Relaxed structures from a DFT study of Ti(OiPr)4 adsorbed on Si0.5Ge0.5(100), with OH on each dimer's Si and H on its Ge, on alternate sides of the row

They can include metastable forms and reference structures, such as a clean host or a free molecule. Learned potentials proposed many of the starting structures, and made any amorphous part.

A slab (C12Ge56H76O12Si56Ti), relaxed in r2SCAN+rVV10 with the first 64 atoms held:
213
Lattice="15.6507 0 0 0 15.6507 0 0 0 35" pbc="T T F"
H 3.106 1.932 5.044
H 12.511 1.949 5.015
H 0.802 1.977 5.049
H 4.72 1.985 5.044
H 7.021 1.953 5.046
H 8.6 1.961 5.017
H 10.97 1.971 5.021
H 14.876 1.952 5.017
H 0.786 5.855 5
H 3.148 5.877 5.029
H 4.722 5.863 5.037
H 7.016 5.871 5.036
H 8.607 5.855 5.006
H 10.966 5.875 5.018
H 12.543 5.861 5.042
H 14.841 5.87 5.036
H 0.775 9.786 5.017
H 3.144 9.796 5.021
H 4.685 9.774 5.015
H 7.051 9.777 5.017
H 8.627 9.803 5.049
H 10.931 9.757 5.044
H 12.545 9.81 5.044
H 14.847 9.778 5.046
H 0.782 13.68 5.006
H 3.14 13.701 5.018
H 4.718 13.687 5.042
H 7.015 13.696 5.036
H 8.612 13.68 5
H 10.973 13.703 5.029
H 12.547 13.688 5.037
H 14.841 13.697 5.036
Si 1.956 1.956 5.959
Si 5.869 1.956 5.959
Ge 9.782 1.956 5.959
Ge 13.694 1.956 5.959
Ge 1.956 5.869 5.959
Si 5.869 5.869 5.959
Ge 9.782 5.869 5.959
Si 13.694 5.869 5.959
Ge 1.956 9.782 5.959
Ge 5.869 9.782 5.959
Si 9.782 9.782 5.959
Si 13.694 9.782 5.959
Ge 1.956 13.694 5.959
Si 5.869 13.694 5.959
Ge 9.782 13.694 5.959
Si 13.694 13.694 5.959
Ge 1.956 0 7.343
Si 5.869 0 7.343
Si 9.782 0 7.343
Si 13.694 0 7.343
Si 1.956 3.913 7.343
Ge 5.869 3.913 7.343
Ge 9.782 3.913 7.343
Ge 13.694 3.913 7.343
Si 1.956 7.825 7.343
Si 5.869 7.825 7.343
Ge 9.782 7.825 7.343
Si 13.694 7.825 7.343
Ge 1.956 11.738 7.343
Ge 5.869 11.738 7.343
Si 9.782 11.738 7.343
Ge 13.694 11.738 7.343
Ge 7.824 0.005 8.723
Ge 0.024 3.921 8.743
Si 11.742 3.936 8.719
Si 3.89 3.96 8.704
Ge -0.001 7.828 8.72
Si 3.914 7.767 8.679
Si 11.766 7.788 8.69
Si 3.916 11.759 8.714
Ge 7.851 11.752 8.74
Si 11.718 11.777 8.705
Si 3.94 15.616 8.69
Si 11.738 15.59 8.673
Ge 7.824 3.954 8.785
Ge 7.793 7.799 8.762
Ge 15.645 11.78 8.786
Ge 15.62 15.621 8.761
Ge 11.756 1.927 9.988
Ge 3.937 1.952 9.992
Ge 3.936 9.758 9.995
Ge 11.768 9.767 9.996
Si 7.806 1.964 10.067
Si 15.631 1.957 10.062
Si 3.935 5.869 10.135
Si 7.801 9.79 10.058
Si 15.627 9.786 10.061
Si 11.757 13.693 10.124
Si 7.801 5.881 10.22
Ge 11.762 5.872 10.177
Ge 15.636 5.88 10.22
Ge 3.933 13.693 10.166
Ge 7.811 13.707 10.222
Si 15.618 13.709 10.224
Ge 1.95 1.928 11.378
Si 5.877 1.942 11.366
Ge 9.775 1.947 11.382
Si 13.698 1.964 11.358
Si 13.709 9.749 11.376
Ge 1.942 9.787 11.371
Si 5.877 9.81 11.37
Ge 9.772 9.752 11.366
Ge 2.002 5.872 11.615
Si 5.853 5.886 11.559
Ge 9.761 5.902 11.637
Ge 1.936 13.715 11.628
Si 5.859 13.69 11.643
Ge 9.835 13.694 11.611
Si 13.661 13.716 11.557
Si 13.695 5.88 11.654
Si 5.873 0.102 12.839
Si 13.702 0.102 12.804
Si 13.684 3.805 12.837
Si 5.916 7.928 12.786
Ge 13.667 11.651 12.835
Si 1.954 0.099 12.911
Ge 1.971 3.802 12.944
Ge 5.851 3.826 12.859
Ge 9.809 3.818 12.943
Ge 1.944 7.929 12.946
Si 9.783 7.942 12.915
Si 13.713 7.931 12.892
Ge 1.998 11.644 12.947
Si 5.855 11.642 12.876
Ge 9.799 11.623 12.923
Ge 9.784 0.089 12.962
Si 15.628 0.636 14.06
Ge 3.93 0.726 14.119
Si 7.774 0.671 14.127
Ge 11.814 0.77 14.142
Ge 15.588 3.094 14.11
Si 3.942 3.186 14.144
Si 11.81 3.23 14.122
Si 7.816 8.494 14.077
Ge 4.013 8.577 14.073
Ge 11.753 8.563 14.136
Ge 7.781 10.96 14.129
Si 11.767 11.036 14.135
Ge 7.804 3.134 14.163
Si 15.616 8.589 14.165
Si 3.978 11.027 14.154
Ge 15.621 11.034 14.16
H 15.269 6.15 15.051
H 11.765 7.946 15.539
H 4.081 8.018 15.517
H 3.977 0.167 15.555
H 11.896 0.226 15.583
H 15.52 3.563 15.576
H 7.76 3.665 15.609
O 11.957 3.89 15.639
H 2.008 6.224 15.587
O 7.833 7.832 15.599
H 7.763 11.476 15.58
H 15.506 11.599 15.586
O 11.906 11.768 15.614
O 0.001 15.64 15.59
O 7.787 0.02 15.653
O 4.086 3.816 15.674
O 3.986 11.52 15.723
O 0.005 8.057 15.763
C 15.566 6.613 16.005
H 2.254 9.019 16.032
H 14.801 15.533 16.025
H 6.999 7.839 16.077
H 6.935 15.578 16.088
H 3.321 3.728 16.248
H 11.164 3.904 16.182
H 3.271 11.03 16.195
H 11.176 11.661 16.23
C 1.289 6.11 16.402
O 1.941 9.854 16.399
H 1.228 5.051 16.663
H 13.549 6.795 16.722
H 1.541 12.585 16.93
C 14.493 6.349 17.035
H 14.348 5.272 17.137
H 11.632 9.611 17.067
H 1.645 6.662 17.273
O 14.219 9.665 17.442
Ti 0.408 9.661 17.55
H 14.964 13.398 17.644
H 14.779 6.77 18
H 13.187 11.323 18.04
C 1.262 12.551 17.993
H 0.569 14.592 18.024
C 11.927 9.582 18.114
C 13.271 10.262 18.317
O 0.718 11.27 18.263
C 0.193 13.596 18.261
H 11.989 8.533 18.413
H 3.249 11.988 18.62
H 2.951 13.732 18.61
H 11.155 10.065 18.719
O 0.861 8.438 18.795
C 2.508 12.759 18.834
H 2.843 8.111 19.179
H 15.545 13.564 19.311
H 1.542 6.018 19.569
C 1.89 8.149 19.728
C 13.701 10.159 19.776
H 2.257 12.726 19.897
H 14.642 10.679 19.951
H 13.825 9.108 20.051
C 1.608 6.787 20.34
H 2.116 10.214 20.309
H 12.939 10.598 20.423
C 1.966 9.242 20.778
H 0.66 6.813 20.881
H 2.4 6.51 21.039
H 1.036 9.274 21.35
H 2.793 9.052 21.466

A slab (Ge56H48O8Si56), relaxed in r2SCAN+rVV10 with the first 64 atoms held:
168
Lattice="15.6507 0 0 0 15.6507 0 0 0 28" pbc="T T F"
H 3.106 1.932 5.044
H 12.511 1.949 5.015
H 0.802 1.977 5.049
H 4.72 1.985 5.044
H 7.021 1.953 5.046
H 8.6 1.961 5.017
H 10.97 1.971 5.021
H 14.876 1.952 5.017
H 0.786 5.855 5
H 3.148 5.877 5.029
H 4.722 5.863 5.037
H 7.016 5.871 5.036
H 8.607 5.855 5.006
H 10.966 5.875 5.018
H 12.543 5.861 5.042
H 14.841 5.87 5.036
H 0.775 9.786 5.017
H 3.144 9.796 5.021
H 4.685 9.774 5.015
H 7.051 9.777 5.017
H 8.627 9.803 5.049
H 10.931 9.757 5.044
H 12.545 9.81 5.044
H 14.847 9.778 5.046
H 0.782 13.68 5.006
H 3.14 13.701 5.018
H 4.718 13.687 5.042
H 7.015 13.696 5.036
H 8.612 13.68 5
H 10.973 13.703 5.029
H 12.547 13.688 5.037
H 14.841 13.697 5.036
Si 1.956 1.956 5.959
Si 5.869 1.956 5.959
Ge 9.782 1.956 5.959
Ge 13.694 1.956 5.959
Ge 1.956 5.869 5.959
Si 5.869 5.869 5.959
Ge 9.782 5.869 5.959
Si 13.694 5.869 5.959
Ge 1.956 9.782 5.959
Ge 5.869 9.782 5.959
Si 9.782 9.782 5.959
Si 13.694 9.782 5.959
Ge 1.956 13.694 5.959
Si 5.869 13.694 5.959
Ge 9.782 13.694 5.959
Si 13.694 13.694 5.959
Ge 1.956 0 7.343
Si 5.869 0 7.343
Si 9.782 0 7.343
Si 13.694 0 7.343
Si 1.956 3.913 7.343
Ge 5.869 3.913 7.343
Ge 9.782 3.913 7.343
Ge 13.694 3.913 7.343
Si 1.956 7.825 7.343
Si 5.869 7.825 7.343
Ge 9.782 7.825 7.343
Si 13.694 7.825 7.343
Ge 1.956 11.738 7.343
Ge 5.869 11.738 7.343
Si 9.782 11.738 7.343
Ge 13.694 11.738 7.343
Ge 7.825 0.005 8.723
Ge 0.026 3.922 8.742
Si 11.739 3.933 8.716
Si 3.891 3.959 8.704
Ge 0 7.83 8.72
Si 3.914 7.765 8.676
Si 11.765 7.791 8.689
Ge 7.851 11.747 8.743
Si 3.914 11.758 8.716
Si 11.716 11.784 8.704
Si 3.94 15.616 8.689
Si 11.739 15.59 8.676
Ge 7.822 3.958 8.788
Ge 7.795 7.798 8.763
Ge 15.647 11.782 8.786
Ge 15.62 15.623 8.76
Ge 11.757 1.929 9.991
Ge 3.937 1.951 9.992
Ge 3.933 9.754 9.992
Ge 11.758 9.776 9.991
Si 7.805 1.965 10.065
Si 15.63 1.958 10.061
Si 3.939 5.87 10.134
Si 7.806 9.784 10.063
Si 15.632 9.788 10.062
Si 11.763 13.694 10.133
Si 7.792 5.886 10.228
Ge 11.753 5.869 10.166
Ge 15.641 5.881 10.217
Ge 3.93 13.694 10.168
Ge 7.816 13.706 10.22
Si 15.619 13.712 10.224
Ge 1.949 1.925 11.375
Si 5.877 1.943 11.366
Ge 9.773 1.947 11.379
Si 13.7 1.97 11.362
Ge 1.947 9.771 11.38
Si 5.875 9.796 11.364
Ge 9.773 9.758 11.383
Si 13.702 9.766 11.357
Ge 2.012 5.872 11.612
Si 5.844 5.898 11.576
Ge 9.757 5.903 11.637
Si 13.686 5.868 11.629
Ge 1.931 13.726 11.633
Si 5.862 13.694 11.635
Ge 9.838 13.697 11.617
Si 13.671 13.724 11.569
Si 5.874 0.102 12.838
Si 13.711 0.116 12.815
Si 13.686 3.812 12.839
Si 5.888 7.943 12.819
Si 13.694 7.926 12.83
Si 5.864 11.637 12.843
Ge 13.665 11.651 12.845
Si 1.948 0.108 12.923
Ge 1.978 3.802 12.93
Ge 5.851 3.828 12.861
Ge 9.807 3.818 12.938
Si 9.773 7.938 12.926
Ge 1.983 11.644 12.939
Ge 9.792 11.632 12.944
Ge 9.784 0.094 12.964
Ge 1.958 7.917 12.965
Ge 3.933 0.728 14.118
Si 7.773 0.674 14.128
Si 15.631 0.673 14.08
Ge 11.814 0.775 14.142
Ge 15.599 3.14 14.119
Si 3.941 3.186 14.142
Si 11.807 3.234 14.119
Si 7.805 8.5 14.089
Si 15.59 8.494 14.121
Ge 3.988 8.602 14.142
Ge 11.761 8.557 14.119
Ge 7.768 10.968 14.14
Si 11.753 11.015 14.142
Ge 15.622 10.956 14.147
Si 3.983 11.06 14.12
Ge 7.804 3.137 14.162
O 0.002 0.026 15.611
H 3.982 0.17 15.554
H 11.892 0.233 15.583
H 7.763 3.669 15.607
H 15.564 3.664 15.568
O 11.943 3.891 15.637
O 7.828 7.835 15.609
H 11.818 7.998 15.553
H 4.059 8.062 15.584
H 7.726 11.5 15.579
H 15.567 11.48 15.6
O 4.115 11.721 15.636
O 7.787 0.029 15.655
O 4.074 3.814 15.671
O 15.57 7.868 15.658
O 11.733 11.651 15.672
H 14.711 7.605 16
H 14.836 0.098 16.112
H 6.997 7.841 16.091
H 6.936 15.574 16.089
H 3.297 3.756 16.233
H 11.156 3.865 16.189
H 12.548 11.59 16.178
H 3.333 11.683 16.194

The free adsorbate (C12H28O4Ti), relaxed in r2SCAN+rVV10:
45
C12H28O4Ti
Ti 0.373 0.192 -0.699
C -0.888 0.004 2.64
C 0.595 0.231 2.404
C 1.458 -0.796 3.117
O 0.886 0.193 1.023
H -1.484 0.739 2.097
H -1.176 -0.989 2.287
H -1.122 0.078 3.704
H 0.866 1.234 2.764
H 1.198 -1.802 2.778
H 2.513 -0.621 2.905
H 1.305 -0.744 4.196
C -2.844 -1.266 -2.046
C -2.675 0.089 -1.381
C -3.765 0.37 -0.36
O -1.423 0.152 -0.739
H -2.024 -1.455 -2.74
H -2.846 -2.054 -1.289
H -3.786 -1.312 -2.597
H -2.697 0.873 -2.152
H -3.609 1.344 0.107
H -4.748 0.364 -0.834
H -3.75 -0.394 0.421
C 0.455 -3.307 -0.549
C 1.508 -2.542 -1.336
C 2.847 -2.506 -0.618
O 1.067 -1.223 -1.588
H 0.761 -4.344 -0.395
H 0.313 -2.842 0.43
H -0.498 -3.299 -1.078
H 1.638 -3.021 -2.316
H 2.731 -2.024 0.356
H 3.574 -1.939 -1.199
H 3.232 -3.516 -0.464
C 2.355 3.279 -0.381
C 1.079 3.065 -1.179
C -0.154 3.537 -0.423
O 0.957 1.698 -1.52
H 2.498 4.337 -0.154
H 3.218 2.922 -0.943
H 2.301 2.723 0.558
H 1.149 3.619 -2.125
H -0.101 4.609 -0.222
H -1.058 3.334 -0.999
H -0.231 3.012 0.534
